Calculated properties

compound & method & remark & result \\
\hline
Cu₂ZnSiS₄(010)/Bi₂Se₃O₁₀(110) & r²SCAN+rVV10 with HSE06 band edges & - & valence-band edge of the film above that of the substrate 3.00 eV \\
Ga₂AsP(112) [zincblende (110)]/ZnGeAs₂(110), fit 2 & r²SCAN+rVV10 & not checked against measurements & valence-band edge of the film above that of the substrate -0.29 eV; conduction-band edge of the film above that of the substrate 0.50 eV \\
InGaSb₂(001) [zincblende (100)]/InAs(100), fit 3 & r²SCAN+rVV10 & not checked against measurements & valence-band edge of the film above that of the substrate 0.65 eV; conduction-band edge of the film above that of the substrate 0.48 eV \\
Ar(100)/CaSe(100) & r²SCAN+rVV10 with HSE06 band edges & - & valence-band edge of the film above that of the substrate -5.95 eV; conduction-band edge of the film above that of the substrate 1.61 eV \\